Calculated properties

near-interface Ge dangling-bond defect backed by one Ge and two Si at SiO₂ on relaxed Si₀.₅Ge₀.₅(001), 0.5 Å into the Si0.5Ge0.5 from interface 2, total charge 0, reaction: Ge-H + HCl → Ge-Cl + H2 | DFT-r2SCAN (remark: one path at one site in one model; not checked against measurements) | saddle-point energy measured from the neutral passivated site and a gas-phase HCl molecule at infinite separation 1.60 eV | energy of the final state with respect to the neutral passivated site alone and a free HCl molecule 0.49 eV | reaction energy from isolated reactants to isolated products -0.17 eV